## YAl3N4 (space group Cm), Se on N's site, an ordered alloy, on the 2a site with 4 Al neighbours at a mean 2.02 Å, with the pure elements as reservoirs
rev-vdW-DF2 with HSE06 band edges results
remark: not converged with the cell's size; not checked against measurements
formation energy with Fermi level in mid gap: -0.03 eV
most stable charge with Fermi level in mid gap: 1 e

## unsupported (100) nanosheet comprising 6 cationic layers of orthorhombic Pca21-HfO2, polar along c, bare 1×2 cell, Ce-doped (1 Ce for Hf per 51 Å² cell), dopants at the outermost cation layer
PBEsol on r²SCAN+rVV10 geometries results
remark: not checked against measurements; includes a lasting rearrangement of the host
solution energy (taking up fluorite CeO2 and giving off monoclinic HfO2): -0.372 eV per Ce
change on doping in the vacuum-level step (face near the dopants minus far face): -0.39 eV